Al2Zr2O7 (C2/m) by DFT (LDA) -> computed bandgap energy 3.5 eV